Simulation summary

| formula | symmetry | system | method | remark | result |
|---|---|---|---|---|---|
| bismuth cobaltite(100) slab | Pnma | thickness t = 10.9 Å | HSE | - | theoretical Eg^dir 1.835 eV |
| Br2 Se1 Sr2 | - | 2D form | HSE | - | theoretical largest spacing between adjacent energy levels near the Fermi level 4.484 eV; theoretical gap between the highest occupied and lowest unoccupied levels 4.484 eV |
| Pt3 S1 Se2 Te3 | Cm | - | rVV10 | - | atomic volume 23.5 Å^3/atom |
| Mg1 Pb1 S3 Sn1(112̄0) slab | P3m1 | thickness t = 7.9 Å | SCAN+rVV10 | - | theoretical Eg^dir 1.763 eV |
| Cu1 Sr2(110) slab | I4/mmm | thickness t = 8.0 Å | HSE | - | theoretical electronic band gap 0.00 eV |
| Al1 Cu2 Ga3 La2 Pt8 | Pm | - | PET-OMat-S (machine-learned potential) | - | bulk elastic modulus 129 GPa |
| Ca1 F6 In1 V1 | P312 | neutral Ca interstitial (Caᵢ), 27-atom supercell, elemental reference states | GGA-PBEsol | doubtful | E_f -2.77 eV |
| Ac1 At3 | P6₃/m | - | sX-LDA | - | theoretical electronic band gap 3.12 eV |
| Al1 Mo1(100) slab | P4/nmm | thickness t = 8.0 Å | HSE | doubtful: it includes the strain energy of another functional's geometry | E_surf 2.82 J/m^2 |
| Nb3 Se1 Te7 W1 | Cm | - | BEEF-vdW | - | density of states within about 0.4 eV of the Fermi energy 0.650 states/eV per atom |
| purple plague (AuAl₂) | Fm3̄m | (311) surface, thickness t = 12.7 Å | r2SCAN+SOC | - | density of states within about 0.2 eV of the Fermi energy 0.412 states/eV per atom |
| Ba5 Mg2 Sr5 | C2/m | Sc substitutional on Sr (ScSr) (13-fold site), 1/15 substitution | r²SCAN | - | substitution energy E_sub 1.22 eV |
| ZrPt3Se5Te3 | P3m1 | neutral Se vacancy (site 1 of 5), 36-atom cell | HSEsol | - | density of states within about 0.4 eV of the Fermi energy 0.266 states/eV per atom |
| Cu1 Sb2 Y1 | P4/nmm | - | GGA-PBEsol | - | atomic volume 21.8 Å^3/atom |
| D019 MoIr₃ | - | Ti substitutional on Ir (TiIr), 1/18 substitution | PET-OMat-S (machine-learned potential) | - | substitution energy E_sub -0.78 eV |
| Br4 In1 O1 Ta1 | C2 | 2D form, 2L | rVV10 | - | mh* (harmonic average over directions) 0.426 mₑ |